First-principles data

We ran r²SCAN with HSE06 band edges on interstitial Si in Si5O(PO4)6 (R-3) and found that its number of unpaired electrons in the +4 charge state is 0.00, its number of unpaired electrons in the +2 charge state is 0.00, its number of unpaired electrons in the 0 charge state is 0.00, its number of unpaired electrons in the -1 charge state is 1 and its number of unpaired electrons in the -2 charge state is 0.00.
When Sr vacancy in Sr5Ge2N6 (C2/c) (site 8f at 0.16 0.41 0.72) is calculated with r²SCAN with HSE06 band edges (remark: further charges may be stable), the number of unpaired electrons in the -1 charge state is 1 and the number of unpaired electrons in the -2 charge state is 0.00.
When the O_i defect in MgO5Sn2 (Cmcm) is calculated with r²SCAN with HSE06 band edges, the number of unpaired electrons in the +2 charge state is 0.00, the number of unpaired electrons in the +1 charge state is 1, the number of unpaired electrons in the 0 charge state is 0.00 and the number of unpaired electrons in the -2 charge state is 0.00.
We ran r²SCAN with HSE06 band edges on the Mn_Zn defect in Cs3H5Zn (I4/mcm) and found that its number of unpaired electrons in the +1 charge state is 4, its number of unpaired electrons in the 0 charge state is 5 and its number of unpaired electrons in the -1 charge state is 4.
We ran r²SCAN with HSE06 band edges on Sr on La's site in SrLaGaO4 (I4mm) and found that its number of unpaired electrons in the +1 charge state is 0.00, its number of unpaired electrons in the 0 charge state is 1 and its number of unpaired electrons in the -1 charge state is 0.00.
We ran r²SCAN+rVV10 with HSE06 band edges on N on Se's site in NaDySe2 (R-3m) (remark: further charges may be stable) and found that its number of unpaired electrons in the 0 charge state is 1 and its number of unpaired electrons in the -1 charge state is 0.00.
We ran r²SCAN with HSE06 band edges on the Li_Sr defect in Al7FO16Sr6 (I-42d) (crystallographic site 8d, x/a = 0.64, y/b = 0.25, z/c = 0.12) (remark: further charges may be stable) and found that its number of unpaired electrons in the 0 charge state is 1 and its number of unpaired electrons in the -1 charge state is 0.00.
We ran r²SCAN with HSE06 band edges on the Ca_i defect in B6Ca2O11 (P21/c) and found that its number of unpaired electrons in the +2 charge state is 0.00, its number of unpaired electrons in the +1 charge state is 1, its number of unpaired electrons in the 0 charge state is 0.00 and its number of unpaired electrons in the -2 charge state is 0.00.
We ran r²SCAN with HSE06 band edges on the Si_Sb defect in Li3O6SbZn2 (C2/m) (remark: further charges may be stable) and found that its number of unpaired electrons in the 0 charge state is 1 and its number of unpaired electrons in the -1 charge state is 0.00.
We ran r²SCAN with HSE06 band edges on the O_P defect in ordered In0.75Ga0.25P (P-43m) and found that its number of unpaired electrons in the +1 charge state is 0.00, its number of unpaired electrons in the 0 charge state is 1 and its number of unpaired electrons in the -1 charge state is 0.00.
We ran r²SCAN+rVV10 with HSE06 band edges on N on Se's site in Mo2SeS3 (P3m1) and found that its number of unpaired electrons in the 0 charge state is 1 and its number of unpaired electrons in the -1 charge state is 0.00.
When Mg on Cu's site in BiCuS2 (Pnma) is calculated with r²SCAN+rVV10 with HSE06 band edges (remark: further charges may be stable), the number of unpaired electrons in the +1 charge state is 0.00 and the number of unpaired electrons in the 0 charge state is 1.
When the W_Nb defect in CuNb3O8 (P21/c) (4e site (0.25, 0.75, 0.42)) is calculated with r²SCAN with HSE06 band edges, the number of unpaired electrons in the +1 charge state is 0.00 and the number of unpaired electrons in the 0 charge state is 1.
When the Va_W defect in MoSe6W2 (P-6m2) is calculated with r²SCAN+rVV10 with HSE06 band edges, the number of unpaired electrons in the -3 charge state is 1 and the number of unpaired electrons in the -4 charge state is 0.00.
When the Cl_S defect in BaS3Te (Pnma) (4c (0.13, 0.25, 0.56)) is calculated with r²SCAN+rVV10 with HSE06 band edges, the number of unpaired electrons in the +1 charge state is 0.00, the number of unpaired electrons in the 0 charge state is 1 and the number of unpaired electrons in the -1 charge state is 0.00.
When the S_O defect in O2Sc (C2/m) (Wyckoff site 4i, x = 0.4, y = 0, z = 0.55) is calculated with r²SCAN with HSE06 band edges (remark: further charges may be stable), the number of unpaired electrons in the +3 charge state is 1, the number of unpaired electrons in the +2 charge state is 0.00 and the number of unpaired electrons in the 0 charge state is 0.00.
When the La_Ca defect in Al2Ca3P4 (C2/c) (Wyck. 8f, x/a = 0.12, y/b = 0.37, z/c = 0.97) is calculated with r²SCAN with HSE06 band edges (remark: further charges may be stable), the number of unpaired electrons in the +1 charge state is 0.00 and the number of unpaired electrons in the 0 charge state is 1.
When the Va_Ag defect in ordered AgGaTe0.5S1.5 (C2) is calculated with r²SCAN with HSE06 band edges (remark: further charges may be stable), the number of unpaired electrons in the 0 charge state is 1 and the number of unpaired electrons in the -1 charge state is 0.00.
When C on Si's site in orthorhombic Sr2Si (Pnma) is calculated with r²SCAN with HSE06 band edges, the number of unpaired electrons in the +2 charge state is 2, the number of unpaired electrons in the +1 charge state is 1 and the number of unpaired electrons in the 0 charge state is 0.00.
When the Mn_B defect in h-BN is calculated with r²SCAN+rVV10 with HSE06 band edges, the number of unpaired electrons in the +1 charge state is 3, the number of unpaired electrons in the 0 charge state is 4, the number of unpaired electrons in the -1 charge state is 5 and the number of unpaired electrons in the -2 charge state is 4.
We ran r²SCAN with HSE06 band edges on the Al_Si defect in Ag2BeS4Si (I-4) and found that its number of unpaired electrons in the 0 charge state is 1 and its number of unpaired electrons in the -1 charge state is 0.00.
We ran r²SCAN+rVV10 with HSE06 band edges on the Cr_Zn defect in defect chalcopyrite Ga2Te4Zn (I-4) (remark: further charges may be stable) and found that its number of unpaired electrons in the +1 charge state is 3, its number of unpaired electrons in the 0 charge state is 4 and its number of unpaired electrons in the -1 charge state is 5.
We ran r²SCAN with HSE06 band edges on the H_i defect in BaCu2O2 (I41/amd) and found that its number of unpaired electrons in the +1 charge state is 0.00, its number of unpaired electrons in the 0 charge state is 1 and its number of unpaired electrons in the -1 charge state is 0.00.
When Al on Zr's site in Zr3O3N2 (Cm) (site 2a at 0.72 0 0.87) is calculated with r²SCAN with HSE06 band edges (remark: further charges may be stable), the number of unpaired electrons in the 0 charge state is 1 and the number of unpaired electrons in the -1 charge state is 0.00.